DFT results

A surface Al atom (bonded to 7 Al, and to Cl of the adsorbate; 0.3 Å above the adsorbate-free surface's top heavy atom; one of 2 alike) beside intact adsorbed Si2Cl6 on adsorbate-free Al (111) facet (coverage 0.91 per nm²) was studied in r2SCAN+rVV10 (remark: partly dissociated, with a bond stretched by over 18%; at best metastable, as a reacted form is lower), where its shortest bond length Al-Al equals 2.81 Å, its longest bond length Al-Al equals 3.01 Å and its bond length Al-Cl (to the adsorbate) equals 2.32 Å.